When an In atom (with a share of the trapped electrons; neighbours O at 2.10, 2.12, 2.26 and 2.57 Å; nearest metal Ga at 2.72 Å; 1.48 Å from the defect) at an O vacancy with one H 3.3 Å away (charge -1; as H on metal; the missing O was bonded to 2 Ga and 1 Zn; the metals nearest to the vacant site are In at 1.5 Å, Ga at 1.8 Å, Zn at 2.1 Å, In at 3.2 Å and Ga at 3.3 Å) in non-crystalline In–Ga–Zn oxide with [In]:[Ga]:[Zn] = 1:2:1 is calculated with r2SCAN (remark: a learned potential made the glass; metals trap two of the electrons, and in HSE06 such forms are almost never as stable as charge +1), the ns(defect) − ns(no defect) within the same atom's sphere is 0.15.